Computed values

According to HSE06, C15 YIr₂ (r2SCAN structure) has a ballistic conductance per unit area across the (001) plane of 0.314 ×10¹⁵ S/m², a ballistic conductance per unit area across the (110) plane of 0.299 ×10¹⁵ S/m² and a ballistic conductance per unit area across the (111) plane of 0.300 ×10¹⁵ S/m².
According to HSE06, MnP-type PdSi (Pnma) (r2SCAN structure, axes b < a < c) has a ballistic conductance per unit area across the (111) plane of 0.556 ×10¹⁵ S/m².
According to HSE06, PdBi (P6₃/mmc, #194) (r2SCAN structure) has a ballistic conductance per unit area across the (0001) plane of 0.693 ×10¹⁵ S/m², a ballistic conductance per unit area across the (10-10) plane of 0.742 ×10¹⁵ S/m², a ballistic conductance per unit area across the (11-20) plane of 0.771 ×10¹⁵ S/m² and a ballistic conductance per unit area across the (10-11) plane of 0.723 ×10¹⁵ S/m².
According to PBEsol, Y2Ni2In (Cmmm) (r2SCAN structure, axes c < a < b) has a ballistic conductance per unit area across the (111) plane of 0.622 ×10¹⁵ S/m².
At the PBEsol level, ReCoB (Pnma, #62) (r2SCAN structure, axes b < a < c) shows a ballistic conductance per unit area across the (001) plane of 0.495 ×10¹⁵ S/m², a ballistic conductance per unit area across the (100) plane of 0.409 ×10¹⁵ S/m², a ballistic conductance per unit area across the (010) plane of 0.766 ×10¹⁵ S/m², a ballistic conductance per unit area across the (110) plane of 0.695 ×10¹⁵ S/m², a ballistic conductance per unit area across the (101) plane of 0.448 ×10¹⁵ S/m² and a ballistic conductance per unit area across the (011) plane of 0.714 ×10¹⁵ S/m².
At the LAK level, rutile PtO2 (P42/mnm) (r2SCAN structure) (remark: it has a gap, or nearly one, in some functional, so may be no metal; the lattice has imaginary phonons at 295 K in one or more functionals) shows a ballistic conductance per unit area across the (001) plane of 0.116 ×10¹⁵ S/m², a ballistic conductance per unit area across the (100) plane of 0.120 ×10¹⁵ S/m², a ballistic conductance per unit area across the (110) plane of 0.113 ×10¹⁵ S/m², a ballistic conductance per unit area across the (101) plane of 0.118 ×10¹⁵ S/m² and a ballistic conductance per unit area across the (111) plane of 0.118 ×10¹⁵ S/m².
At the r2SCAN level, pyrite CuTe₂ (r2SCAN structure) shows a ballistic conductance per unit area across the (001) plane of 0.368 ×10¹⁵ S/m², a ballistic conductance per unit area across the (110) plane of 0.371 ×10¹⁵ S/m² and a ballistic conductance per unit area across the (111) plane of 0.377 ×10¹⁵ S/m².
According to r2SCAN, AlB2-type ScB₂ (r2SCAN structure) has a ballistic conductance per unit area across the (0001) plane of 0.643 ×10¹⁵ S/m², a ballistic conductance per unit area across the (10-10) plane of 0.732 ×10¹⁵ S/m², a ballistic conductance per unit area across the (11-20) plane of 0.728 ×10¹⁵ S/m² and a ballistic conductance per unit area across the (10-11) plane of 0.709 ×10¹⁵ S/m².
According to PBEsol, Ta₂N (P-31m, #162) (r2SCAN structure) has a ballistic conductance per unit area across the (0001) plane of 0.630 ×10¹⁵ S/m², a ballistic conductance per unit area across the (10-10) plane of 0.368 ×10¹⁵ S/m², a ballistic conductance per unit area across the (11-20) plane of 0.378 ×10¹⁵ S/m² and a ballistic conductance per unit area across the (10-11) plane of 0.498 ×10¹⁵ S/m².
According to r2SCAN+SOC, MoSi2-type Au₂Al (r2SCAN structure) (remark: the lattice has imaginary phonons at 295 K in one or more functionals) has a ballistic conductance per unit area across the (001) plane of 0.568 ×10¹⁵ S/m², a ballistic conductance per unit area across the (100) plane of 0.714 ×10¹⁵ S/m², a ballistic conductance per unit area across the (110) plane of 0.719 ×10¹⁵ S/m², a ballistic conductance per unit area across the (101) plane of 0.692 ×10¹⁵ S/m² and a ballistic conductance per unit area across the (111) plane of 0.709 ×10¹⁵ S/m².
At the PBEsol level, YPtAl (Pnma, #62) (r2SCAN structure, axes b < a < c) shows a ballistic conductance per unit area across the (001) plane of 0.308 ×10¹⁵ S/m², a ballistic conductance per unit area across the (100) plane of 0.410 ×10¹⁵ S/m², a ballistic conductance per unit area across the (010) plane of 0.429 ×10¹⁵ S/m², a ballistic conductance per unit area across the (110) plane of 0.439 ×10¹⁵ S/m², a ballistic conductance per unit area across the (101) plane of 0.394 ×10¹⁵ S/m² and a ballistic conductance per unit area across the (011) plane of 0.406 ×10¹⁵ S/m².
According to PBEsol, Sr3Ag2 (R-3) (r2SCAN structure) has a ballistic conductance per unit area across the (0001) plane of 0.263 ×10¹⁵ S/m², a ballistic conductance per unit area across the (10-10) plane of 0.214 ×10¹⁵ S/m², a ballistic conductance per unit area across the (11-20) plane of 0.216 ×10¹⁵ S/m² and a ballistic conductance per unit area across the (10-11) plane of 0.228 ×10¹⁵ S/m².
At the LAK level, Y₅Ge₃C (P6₃/mcm, #193) (r2SCAN structure) shows a ballistic conductance per unit area across the (0001) plane of 0.383 ×10¹⁵ S/m², a ballistic conductance per unit area across the (10-10) plane of 0.134 ×10¹⁵ S/m², a ballistic conductance per unit area across the (11-20) plane of 0.134 ×10¹⁵ S/m² and a ballistic conductance per unit area across the (10-11) plane of 0.306 ×10¹⁵ S/m².
At the LAK level, MgNi₂P (Pnma, #62) (r2SCAN structure, axes c < b < a) shows a ballistic conductance per unit area across the (001) plane of 0.337 ×10¹⁵ S/m², a ballistic conductance per unit area across the (100) plane of 0.210 ×10¹⁵ S/m², a ballistic conductance per unit area across the (010) plane of 0.315 ×10¹⁵ S/m², a ballistic conductance per unit area across the (110) plane of 0.264 ×10¹⁵ S/m², a ballistic conductance per unit area across the (101) plane of 0.316 ×10¹⁵ S/m² and a ballistic conductance per unit area across the (011) plane of 0.344 ×10¹⁵ S/m².
At the r2SCAN (VASP) level, body-centered cubic Mo (remark: not checked against measurements) shows a ballistic conductance per unit area across the (001) plane of 1.22 ×10¹⁵ S/m², a ballistic conductance per unit area across the (110) plane of 1.14 ×10¹⁵ S/m², a ballistic conductance per unit area across the (111) plane of 1.19 ×10¹⁵ S/m² and a ballistic conductance per area, mean over all planes of 1.19 ×10¹⁵ S/m².
According to LAK, ScAg₄ (I4/m, #87) (r2SCAN structure) has a ballistic conductance per unit area across the (001) plane of 0.437 ×10¹⁵ S/m², a ballistic conductance per unit area across the (100) plane of 0.432 ×10¹⁵ S/m², a ballistic conductance per unit area across the (110) plane of 0.461 ×10¹⁵ S/m², a ballistic conductance per unit area across the (101) plane of 0.465 ×10¹⁵ S/m² and a ballistic conductance per unit area across the (111) plane of 0.481 ×10¹⁵ S/m².
At the PBEsol level, ScNiGe (Pnma, #62) (r2SCAN structure, axes b < a < c) shows a ballistic conductance per unit area across the (111) plane of 0.517 ×10¹⁵ S/m².
According to PBEsol, MgGa (I4₁/a, #88) (r2SCAN structure) has a ballistic conductance per unit area across the (001) plane of 0.398 ×10¹⁵ S/m², a ballistic conductance per unit area across the (100) plane of 0.536 ×10¹⁵ S/m², a ballistic conductance per unit area across the (110) plane of 0.533 ×10¹⁵ S/m², a ballistic conductance per unit area across the (101) plane of 0.422 ×10¹⁵ S/m² and a ballistic conductance per unit area across the (111) plane of 0.437 ×10¹⁵ S/m².
At the r2SCAN+SOC level, NaCl-type ScSe (r2SCAN structure) (remark: the lattice has imaginary phonons at 295 K in one or more functionals) shows a ballistic conductance per unit area across the (001) plane of 0.709 ×10¹⁵ S/m², a ballistic conductance per unit area across the (110) plane of 0.791 ×10¹⁵ S/m² and a ballistic conductance per unit area across the (111) plane of 0.830 ×10¹⁵ S/m².
According to LAK, B19 MoRh (remark: not checked against measurements; the lattice has imaginary phonons at 295 K in one or more functionals) has a ballistic conductance per unit area across the (111) plane of 1.27 ×10¹⁵ S/m² and a ballistic conductance per area, mean over all planes of 1.20 ×10¹⁵ S/m².
According to LAK, Rh₂Sb (Pnma, #62) (r2SCAN structure, axes b < a < c) has a ballistic conductance per unit area across the (001) plane of 0.376 ×10¹⁵ S/m², a ballistic conductance per unit area across the (100) plane of 0.287 ×10¹⁵ S/m², a ballistic conductance per unit area across the (010) plane of 0.352 ×10¹⁵ S/m², a ballistic conductance per unit area across the (110) plane of 0.338 ×10¹⁵ S/m², a ballistic conductance per unit area across the (101) plane of 0.344 ×10¹⁵ S/m² and a ballistic conductance per unit area across the (011) plane of 0.369 ×10¹⁵ S/m².
According to PBEsol, LiRhGa₂ (Fm-3m, #225) (r2SCAN structure) has a ballistic conductance per unit area across the (001) plane of 0.960 ×10¹⁵ S/m², a ballistic conductance per unit area across the (110) plane of 0.914 ×10¹⁵ S/m² and a ballistic conductance per unit area across the (111) plane of 0.946 ×10¹⁵ S/m².
According to r2SCAN+SOC, Y₃AlC₃ (Pmma, #51) (r2SCAN structure, axes b < a < c) (remark: without dispersion, so weakly bound layers or chains may lie too far apart) has a ballistic conductance per unit area across the (001) plane of 0.193 ×10¹⁵ S/m², a ballistic conductance per unit area across the (100) plane of 0.312 ×10¹⁵ S/m², a ballistic conductance per unit area across the (010) plane of 0.325 ×10¹⁵ S/m², a ballistic conductance per unit area across the (110) plane of 0.360 ×10¹⁵ S/m², a ballistic conductance per unit area across the (101) plane of 0.294 ×10¹⁵ S/m² and a ballistic conductance per unit area across the (011) plane of 0.315 ×10¹⁵ S/m².
At the LAK level, cubic Laves phase YRh₂ (r2SCAN structure) shows a ballistic conductance per unit area across the (001) plane of 0.468 ×10¹⁵ S/m², a ballistic conductance per unit area across the (110) plane of 0.465 ×10¹⁵ S/m² and a ballistic conductance per unit area across the (111) plane of 0.455 ×10¹⁵ S/m².
At the HSE06 level, CsAgCl₃ (I4/mmm, #139) (r2SCAN structure) (remark: without dispersion, so weakly bound layers or chains may lie too far apart) shows a ballistic conductance per unit area across the (001) plane of 0.0503 ×10¹⁵ S/m², a ballistic conductance per unit area across the (100) plane of 0.116 ×10¹⁵ S/m², a ballistic conductance per unit area across the (110) plane of 0.112 ×10¹⁵ S/m², a ballistic conductance per unit area across the (101) plane of 0.107 ×10¹⁵ S/m² and a ballistic conductance per unit area across the (111) plane of 0.111 ×10¹⁵ S/m².
At the r2SCAN+SOC level, InMo₆S₈ Chevrel phase (r2SCAN structure) shows a ballistic conductance per unit area across the (0001) plane of 0.233 ×10¹⁵ S/m², a ballistic conductance per unit area across the (10-10) plane of 0.158 ×10¹⁵ S/m², a ballistic conductance per unit area across the (11-20) plane of 0.156 ×10¹⁵ S/m² and a ballistic conductance per unit area across the (10-11) plane of 0.193 ×10¹⁵ S/m².
According to LAK, La₃GaBr₃ (Pm-3m, #221) (r2SCAN structure) (remark: without dispersion, so weakly bound layers or chains may lie too far apart) has a ballistic conductance per unit area across the (001) plane of 0.161 ×10¹⁵ S/m², a ballistic conductance per unit area across the (110) plane of 0.158 ×10¹⁵ S/m² and a ballistic conductance per unit area across the (111) plane of 0.159 ×10¹⁵ S/m².
According to r2SCAN+SOC, Rh₂Ge (Pnma, #62) (r2SCAN structure, axes b < a < c) has a ballistic conductance per unit area across the (001) plane of 0.503 ×10¹⁵ S/m², a ballistic conductance per unit area across the (100) plane of 0.469 ×10¹⁵ S/m², a ballistic conductance per unit area across the (010) plane of 0.462 ×10¹⁵ S/m², a ballistic conductance per unit area across the (110) plane of 0.471 ×10¹⁵ S/m², a ballistic conductance per unit area across the (101) plane of 0.492 ×10¹⁵ S/m² and a ballistic conductance per unit area across the (011) plane of 0.493 ×10¹⁵ S/m².
At the HSE06 level, LuRu₂Si₂ (I4/mmm, #139) (r2SCAN structure) shows a ballistic conductance per unit area across the (001) plane of 0.652 ×10¹⁵ S/m², a ballistic conductance per unit area across the (100) plane of 0.504 ×10¹⁵ S/m², a ballistic conductance per unit area across the (110) plane of 0.472 ×10¹⁵ S/m², a ballistic conductance per unit area across the (101) plane of 0.535 ×10¹⁵ S/m² and a ballistic conductance per unit area across the (111) plane of 0.481 ×10¹⁵ S/m².
According to r2SCAN+SOC, Y3Pd2Si3 (Cmcm) (r2SCAN structure, axes a < b < c) has a ballistic conductance per unit area across the (001) plane of 0.123 ×10¹⁵ S/m², a ballistic conductance per unit area across the (100) plane of 0.271 ×10¹⁵ S/m², a ballistic conductance per unit area across the (010) plane of 0.273 ×10¹⁵ S/m², a ballistic conductance per unit area across the (110) plane of 0.268 ×10¹⁵ S/m², a ballistic conductance per unit area across the (101) plane of 0.263 ×10¹⁵ S/m² and a ballistic conductance per unit area across the (011) plane of 0.229 ×10¹⁵ S/m².
At the HSE06 level, SrZn₅ (Pnma, #62) (r2SCAN structure, axes b < c < a) shows a ballistic conductance per unit area across the (001) plane of 0.374 ×10¹⁵ S/m², a ballistic conductance per unit area across the (100) plane of 0.358 ×10¹⁵ S/m², a ballistic conductance per unit area across the (010) plane of 0.389 ×10¹⁵ S/m², a ballistic conductance per unit area across the (110) plane of 0.379 ×10¹⁵ S/m², a ballistic conductance per unit area across the (101) plane of 0.380 ×10¹⁵ S/m² and a ballistic conductance per unit area across the (011) plane of 0.388 ×10¹⁵ S/m².
At the LAK level, Hf2Si (I4/mcm) (r2SCAN structure) shows a ballistic conductance per unit area across the (001) plane of 0.486 ×10¹⁵ S/m², a ballistic conductance per unit area across the (100) plane of 0.261 ×10¹⁵ S/m², a ballistic conductance per unit area across the (110) plane of 0.254 ×10¹⁵ S/m², a ballistic conductance per unit area across the (101) plane of 0.428 ×10¹⁵ S/m² and a ballistic conductance per unit area across the (111) plane of 0.391 ×10¹⁵ S/m².